{"formula": "O-deficient, Ag-doped monoclinic ZrO2 (P21/c), 6.25% of cation sites holding Ag and 4.69% of O sites empty for charge neutrality", "case": "stress-free, Zr30Ag2O61 SQS supercell, one configuration", "xc": "r²SCAN+rVV10", "mean Bader charge of O [e]": -1.33}